Computed values

CaMg14TiO16 (Pmmm); r2SCAN+U shifted to the HSE06 gap; long-wavelength refractive index 1.77; ε∞ 3.14; RI at 589 nm 1.80; Δn (long-wavelength limit) 0.018; Δn(589 nm) 0.023; photon energy at which the direct absorption coefficient reaches 1 μm⁻¹ 3.82 eV
CuScSb2S5 (Cmc21); r2SCAN+rVV10 shifted to the HSE06 gap; long-wavelength refractive index 3.01; ε∞ 9.04; RI at 589 nm 3.44; Δn (long-wavelength limit) 0.201; Δn(589 nm) 0.270; photon energy at which the direct absorption coefficient reaches 1 μm⁻¹ 1.85 eV
BaNbO2(AsO4) (P21/c); r2SCAN shifted to the HSE06 gap; long-wavelength refractive index 1.85; ε∞ 3.41; RI at 589 nm 1.88; Δn (long-wavelength limit) 0.088; Δn(589 nm) 0.096; Abbe number Vd 38
KInSbH (R3m); r2SCAN+rVV10 shifted to the HSE06 gap; long-wavelength refractive index 2.74; ε∞ 7.53; RI at 589 nm 3.12; Δn (long-wavelength limit) 0.537; Δn(589 nm) 0.720; photon energy at which the direct absorption coefficient reaches 1 μm⁻¹ 1.56 eV
CsKO (R3m); r2SCAN+rVV10 shifted to the HSE06 gap; long-wavelength refractive index 1.88; ε∞ 3.52; RI at 589 nm 1.97; Δn (long-wavelength limit) 0.014; Δn(589 nm) 0.023; photon energy at which the direct absorption coefficient reaches 1 μm⁻¹ 3.15 eV
Rb2AcReN4 (Pmn21); r2SCAN shifted to the HSE06 gap; long-wavelength refractive index 2.17; ε∞ 4.73; RI at 589 nm 2.29; Δn (long-wavelength limit) 0.109; Δn(589 nm) 0.142; Abbe number Vd 13
PbZr(PO4)2 (C2/m); r2SCAN shifted to the HSE06 gap+SOC; long-wavelength refractive index 1.81; ε∞ 3.26; RI at 589 nm 1.84; Δn (long-wavelength limit) 0.069; Δn(589 nm) 0.075; Abbe number Vd 38
Y2GaSbO7 (Imma); r2SCAN shifted to the HSE06 gap; long-wavelength refractive index 1.95; ε∞ 3.79; RI at 589 nm 1.98; Δn (long-wavelength limit) 0.028; Δn(589 nm) 0.030; Abbe number Vd 43
Gd3OSF5 (Pm); r2SCAN shifted to the HSE06 gap; long-wavelength refractive index 1.88; ε∞ 3.55; RI at 589 nm 1.92; Δn (long-wavelength limit) 0.069; Δn(589 nm) 0.079; Abbe number Vd 39
C9H9NO5S (P-1); r2SCAN+rVV10 shifted to the HSE06 gap; long-wavelength refractive index 1.81; ε∞ 3.29; RI at 589 nm 1.88; Δn (long-wavelength limit) 0.449; Δn(589 nm) 0.533; Abbe number Vd 15
TbHoN2 (R-3m); r2SCAN shifted to the HSE06 gap; long-wavelength refractive index 3.11; ε∞ 9.68; RI at 589 nm 2.92; Δn (long-wavelength limit) 0.003; Δn(589 nm) 0.005; photon energy at which the direct absorption coefficient reaches 1 μm⁻¹ 1.26 eV
Na2Pd3O7 (P-1); r2SCAN shifted to the HSE06 gap; long-wavelength refractive index 2.41; ε∞ 5.83; RI at 589 nm 2.59; Δn (long-wavelength limit) 0.406; Δn(589 nm) 0.493; Abbe number Vd 9.4
Fe-1212 (Sr2YCu2FeO7) (Ima2); r2SCAN+U shifted to the HSE06 gap; long-wavelength refractive index 2.18; ε∞ 4.77; RI at 589 nm 2.35; Δn (long-wavelength limit) 0.292; Δn(589 nm) 0.450; Abbe number Vd 7.3
CaSiN2 (calcium silicon nitride) (P21/c); r2SCAN shifted to the HSE06 gap; long-wavelength refractive index 2.04; ε∞ 4.18; RI at 589 nm 2.09; Δn (long-wavelength limit) 0.022; Δn(589 nm) 0.023; Abbe number Vd 34
Cs4H2S (I-42d); r2SCAN+rVV10 shifted to the HSE06 gap; long-wavelength refractive index 1.83; ε∞ 3.37; RI at 589 nm 1.91; Δn (long-wavelength limit) 0.039; Δn(589 nm) 0.053; Abbe number Vd 15
K2CaCeTe4 (P2/m); r2SCAN+rVV10 shifted to the HSE06 gap; long-wavelength refractive index 2.52; ε∞ 6.36; RI at 589 nm 3.41; Δn (long-wavelength limit) 0.282; Δn(589 nm) 1.052; photon energy at which the direct absorption coefficient reaches 1 μm⁻¹ 1.69 eV
SrCd3(CO3)4 (R32); r2SCAN shifted to the HSE06 gap; long-wavelength refractive index 1.69; ε∞ 2.85; RI at 589 nm 1.71; Δn (long-wavelength limit) 0.171; Δn(589 nm) 0.181; Abbe number Vd 56
LaCuO3 (Ama2); r2SCAN shifted to the HSE06 gap; long-wavelength refractive index 2.33; ε∞ 5.41; RI at 589 nm 2.56; Δn (long-wavelength limit) 0.426; Δn(589 nm) 0.617; photon energy at which the direct absorption coefficient reaches 1 μm⁻¹ 2.67 eV
RbSm2CuS4 (Cmcm); r2SCAN shifted to the HSE06 gap; long-wavelength refractive index 2.37; ε∞ 5.62; RI at 589 nm 2.54; Δn (long-wavelength limit) 0.139; Δn(589 nm) 0.187; photon energy at which the direct absorption coefficient reaches 1 μm⁻¹ 3.13 eV
CsRbSn2As2 (P3m1); r2SCAN+rVV10 shifted to the HSE06 gap; long-wavelength refractive index 3.08; ε∞ 9.47; RI at 589 nm 3.78; Δn (long-wavelength limit) 0.279; Δn(589 nm) 1.005; photon energy at which the direct absorption coefficient reaches 1 μm⁻¹ 0.88 eV
ilmenite cadmium titanate (R-3); r2SCAN shifted to the HSE06 gap; long-wavelength refractive index 2.18; ε∞ 4.74; RI at 589 nm 2.24; Δn (long-wavelength limit) 0.101; Δn(589 nm) 0.108; Abbe number Vd 25
KNa2BS3 (Pmmn); r2SCAN+rVV10 shifted to the HSE06 gap; long-wavelength refractive index 1.85; ε∞ 3.44; RI at 589 nm 1.91; Δn (long-wavelength limit) 0.208; Δn(589 nm) 0.244; Abbe number Vd 20
KCrP2SeS6 (C2); r2SCAN+rVV10 shifted to the HSE06 gap; long-wavelength refractive index 2.32; ε∞ 5.40; RI at 589 nm 2.46; Δn (long-wavelength limit) 0.218; Δn(589 nm) 0.286; Abbe number Vd 12
RbVO(SO4)2 (P212121); r2SCAN shifted to the HSE06 gap; long-wavelength refractive index 1.79; ε∞ 3.19; RI at 589 nm 1.85; Δn (long-wavelength limit) 0.084; Δn(589 nm) 0.142; Abbe number Vd 14